Calculated properties

| crystal | case | method | remark | magnetic moment at the Ru solute site [Bohr magnetons] |
|---|---|---|---|---|
| Ru at the Σ17 (410)[001] symmetric-tilt GB of fcc Cu | sitting substitutionally on Cu positions, solute excess counted as 1.26 solute atoms per nm² | PBEsol | the functionals differ on the solute's moment | 0.00 |